Computed values

An H atom (neighbours Ga at 1.58 Å (which has 3 O); nearest O at 2.60 and 2.60 Å) at an O vacancy with one H 2.4 Å away (charge -1; as H on metal; the missing O was bonded to 2 Ga and 1 Zn; the metals nearest to the vacant site are Ga at 1.5 Å, Zn at 1.7 Å, Ga at 2.1 Å, Ga at 2.6 Å and Ga at 2.9 Å) in amorphous Ga-Zn mixed oxide with a molar Ga-to-Zn ratio of 5:1 was studied in LAK on r2SCAN geometries (remark: such values missed their lab check, which had only other elements; a learned potential made the glass; metals trap two of the electrons), where its quadrupole coupling C_Q of ²H equals 0.072 MHz and its field-gradient asymmetry η equals 0.08.

Within PBEsol ΔSCF on r2SCAN+rVV10 geometries, an N atom (bonded to C and Mo, and to Ru of the surface) of intact adsorbed Mo(NtBu)2(NMe2)2 on clean Ru(0001) (coverage = 0.63/nm2) (remark: its lab check passed, but had no case like this; partly dissociated, with a bond stretched by over 18%) is found to have a core-level N 1s binding energy (from the Fermi level, calibrated to one measured line) of 397.30 eV.

Within DFT-HSE06, the In$_{Si}$-Se$_{Si}$ complex in Si (spin magnetic moments of 0 and 1 μB in charge states +1 and 0, respectively) (remark: such energies were too low in their lab check) is found to have a vertical emission energy if radiative (electron capture at charge +1) of 0.15 eV, a vertical photoionization energy (electron release from charge 0) of 0.24 eV, a vertical emission energy if radiative (hole capture at charge 0) of 0.89 eV and a vertical photoionization energy (hole release from charge +1) of 0.99 eV.

Within r2SCAN ΔSCF, the Al$_{Hf}$-W$_{Hf}$ complex in baddeleyite-type HfO$_{2}$ (charge +1, atom: Al with 6 O at 1.85 to 2.16 Å, part of the defect) (remark: such values missed their lab check, which had only other elements) is found to have a core-level Al 2p binding-energy shift (relative to Al on Hf's site at charge -1) of 0.28 eV, an initial-state part of the Al 2p shift (relative to Al on Hf's site at charge -1) of 0.28 eV and a final-state (screening) part of the Al 2p shift (relative to Al on Hf's site at charge -1) of 0.00 eV.

Within DFT-r2SCAN, the Na$_{Ca}$ defect in cubic CaF$_{2}$ (spin magnetic moments of 1 and 0 μB in charge states 0 and -1, respectively) (remark: such values missed their lab check) is found to have a relaxation energy (charge -1, from the geometry of charge 0) of 2.92 eV.

Within r2SCAN+rVV10, W on Hf's site near the interface of amorphous HfO2 on monolayer WSe2 (2.7 Å into the amorphous HfO2 from interface 1, at a site bonded to 7 O, Fermi level at the VBM of monolayer WSe2, against bcc W and hcp Hf) (remark: one site in one model; not checked against measurements) is found to have a formation energy (charge +2) of 4.89 eV, a formation energy (charge +1) of 5.38 eV and a formation energy (charge 0) of 6.58 eV.

Within rev-vdW-DF2, Al(EtCp) adsorbed on Al-terminated NiAl(100) (remark: an adsorbate's ring lies on the surface, and has nearly left its metal) is found to have a shortest bond from adsorbate Al to surface Al of 2.58 Å, a shortest bond from adsorbate C to surface Al of 2.04 Å, a longest C-C bond length within the adsorbate of 1.57 Å and a Al-C bond length within the adsorbate of 2.00 Å.

the gas-phase silylation NbH3Cp2 + SiH4 → NbH3(SiH3)Cp + CpH was studied in PW6B95-D3(BJ) on a saddle from the learned potential OrbMol-v2 (remark: not checked against measurements; DFT didn't confirm this saddle), where its transition-state electronic energy relative to the separated reactants (singlet path) equals 217.7 kJ/mol.

Within DFT-r2SCAN, diffusion of the interstitial N along the coincidence interface of tetragonal MoSi2(110) with N-terminated WC-type TaN(0001) (4:9 lattice match, 0.1° rotation, strains of 2.8% and 2.5% in TaN) (remark: this method missed its lab check; an idealized interface; some host atoms leave their sites in the lowest form) is found to have a migration barrier (along [-111]) of 1.90 eV, a migration barrier (in the plane, perpendicular to [-111]) of 1.90 eV, a migration barrier in the easiest direction minus the bulk's of 0.94 eV and a migration barrier in the easiest direction minus the bulk's, plus the segregation energy of -2.71 eV.

the reaction CF3C(O)O* → CF3CO* + O* on Rh(100) was studied in RPBE//rev-vdW-DF2, where its activation barrier from the adsorbed reactant equals 1.19 eV.

Within r2SCAN+rVV10 with HSE06 band edges, Cr on Ge's site in Ge4SeS3 (P-1) (an ordered alloy, on the 2i site with 2 S + 1 Se neighbours at a mean 2.48 Å) (remark: a further charge may be stable; this method missed its lab check) is found to have a highest stable charge of 1 e and a lowest stable charge of -1 e.

A surface Zr atom (bonded to 6 O, and to F of the adsorbate; 1.6 Å below the adsorbate-free surface's top heavy atom) beside intact adsorbed SF6 on hydroxylated monoclinic ZrO2(-111), with 4.5 bridging OH per nm² (coverage 0.75 per nm²) was studied in r2SCAN ΔSCF on r2SCAN+rVV10 geometries (remark: its lab check passed, but had no case like this; less sure for a transition metal in a compound), where its core-level Zr 3d5/2 binding-energy shift (relative to the substrate's own line) equals -0.21 eV, its initial-state part of the Zr 3d5/2 shift (relative to the substrate's own line) equals -0.32 eV and its final-state (screening) part of the Zr 3d5/2 shift (relative to the substrate's own line) equals 0.11 eV.